Computed values

InGaZnO4 (amorphous), Ga atom (bonded to 4 O; 3.96 Å from the defect) at an O vacancy holding one H (charge +1; as H on metal; the missing O was bonded to 2 Ga and 1 Zn; nearest metals Zn at 2.2 Å, Ga at 2.2 Å, Ga at 2.4 Å, Zn at 2.8 Å and Ga at 3.2 Å) by r2SCAN meta-GGA (remark: not checked against measurements; a learned potential made the glass; without the cell's charged background, about 0.2 eV higher per unit of positive charge; with the core hole its sign may differ) => initial-state Ga 1s binding-energy shift (relative to its element's mean in the defect-free film) -0.12 eV, initial-state Ga 1s binding-energy shift (relative to the same atom without the defect) -0.03 eV